DFT results

r2SCAN predicts that the lanthanum gallium germanide La2GaGe2 [Immm, No. 71] has a net magnetic moment μ of 0.07 Bohr magnetons per atom.